Computed values

Compound	Space group	System	Theory	Remark	Result
Sm2BiSbO7	C222_1, #20	-	r2SCAN meta-GGA	-	formation energy -2.58 eV per atom
2H-VS2	P6_3/mmc, #194	-	r2SCAN meta-GGA	-	bulk modulus 36 GPa
Sn2GeO6	P4_2/mnm, #136	gap: HSE06, wavelength: 589, thickness: 500	r²SCAN with independent particles and HSE06's gap, at long wavelengths	-	long-wave refractive index by independent particles 1.94; long-wave birefringence by independent particles 0.077
HfSnS4	P2/m	-	HSE06+D3	-	formation energy -1.08 eV per atom
LiCuIn2S4 (lithium copper indium sulfide)	I-4, #82	-	r2SCAN meta-GGA	-	formation energy -0.89 eV per atom
MgZn2Be3Te6 (magnesium zinc beryllium telluride)	Pna2_1, #33	-	r²SCAN+rVV10	-	net magnetic moment 0.00 μB per atom
PtRuP8F24(310) slab	Cmm2, #35	-	r²SCAN+rVV10	-	surface energy 0.09 J/m²
TcIn15Al16Sb31Te	Cm	-	r²SCAN+rVV10	-	density 5.06 g/cm³; energy above competing phases 59 meV/atom; cohesive energy 3.23 eV/atom
Nb-Co-Al compound Nb2CoAl3	R-3m, #166	-	r2SCAN meta-GGA	-	volume 14.8 Å³ per atom
CsBiMgTeO6(10-10) slab	P312, #149	-	r²SCAN+rVV10	from the mean of two faces 0.3 eV apart; a learned potential puts a cut that couldn't be used 0.26 J/m² lower	semilocal ionisation energy 4.99 eV; semilocal electron affinity 1.71 eV
Pb2Lu17Ta5O42 (lead lutetium tantalum oxide)	C2, #5	-	HSEsol	-	formation energy -3.34 eV per atom
Ge2Si17	Imma, #74	-	HSE06 hybrid DFT	-	volume 20.4 Å³ per atom
LaSbS3	Pna21	-	derived from HSE06, and from the study of doping limits (r²SCAN, against HSE06's band edges)	-	span between the two doping limits 0.95 eV
Rb2Ba2Te3 (rubidium barium telluride)	I2_13, #199	-	r²SCAN+rVV10	-	shear modulus 15 GPa; Young's modulus 38 GPa
Sr-Au-Al compound SrAuAl	P-6m2, #187	-	r2SCAN meta-GGA	-	volume 25.9 Å³ per atom
TlInS2 (thallium indium sulfide)	P2_12_12_1, #19	-	r²SCAN+rVV10	-	shear modulus 12 GPa; Young's modulus 31 GPa